## (110) lithium arsenide surface [Fm$\bar{3}$m], film 10.8 angstroms in thickness
PBE+D3(BJ) results
EA: 3.01 eV

## WMo$_{2}$S$_{6}$ [Cm], free-standing 2D crystal, N = 2 layers
HSE06@PBE results
remark: doubtful
EA: 3.75 eV

## ordered SnS$_{0.5}$Se$_{1.5}$, free-standing 2D crystal
r2SCAN results
remark: doubtful
EA: 5.18 eV

## rhombohedral bismuth selenide [R$\bar{3}$m], free-standing 2D crystal, N = 3 layers
PBEsol+D3(BJ) results
EA: 4.97 eV